First-principles data

- iron vanadate (FeVO4) in P-1, no. 2, double counting: following, bands: pbesol, kelvin: 600, wavelength: 633: PBEsol+DMFT at 600 K with a U on the anions paramagnetic gap from the DMFT optics calculation 1.6 eV, DMFT-calculated reflectivity R at λ = 633 nm 29 %, α(633 nm) from DMFT 15.0 per μm, E(α = 5 μm⁻¹) in DMFT (insulator) 1.7 eV, solar absorptance α_s of the 200 nm insulating film (DMFT) 51 %; vs expt.: FeVO4 (phase I, P-1): band gap 2.1 eV
- Sc7Hf2TaN10 in P2/m, double counting: following, bands: r2scan, kelvin: 600, wavelength: 633: r2SCAN+DMFT at 600 K with no U on the anions paramagnetic gap from the DMFT optics calculation 0.0 eV, DMFT-calculated reflectivity R at λ = 633 nm 61 %, α(633 nm) from DMFT 35.4 per μm, ∫σ_DMFT(ω)dω/∫σ_band(ω)dω for ħω below 0.5 eV 102 %, DMFT solar absorptance of a flat metal surface 41 %, DMFT luminous transmittance of a 10 nm thick film 85 %
- N3ScTi2 in Immm, no. 71, double counting: following, bands: r2scan, kelvin: 600, wavelength: 633: r2SCAN+DMFT at 600 K with no U on the anions paramagnetic gap from the DMFT optics calculation 0.0 eV, DMFT-calculated reflectivity R at λ = 633 nm 69 %, α(633 nm) from DMFT 40.7 per μm, ∫σ_DMFT(ω)dω/∫σ_band(ω)dω for ħω below 0.5 eV 95 %, DMFT solar absorptance of a flat metal surface 35 %, visible light transmittance of a 10 nm metal film (DMFT) 79 %
- O4TaTi in Cmm2, no. 35, double counting: following, bands: r2scan, kelvin: 600, wavelength: 5000: r2SCAN+DMFT at 600 K with no U on the anions paramagnetic gap from the DMFT optics calculation 0.0 eV, DMFT-calculated reflectivity R at λ = 5000 nm 72 %, DMFT solar absorptance of a flat surface 82 %, visible light transmittance of a 10 nm metal film (DMFT) 86 %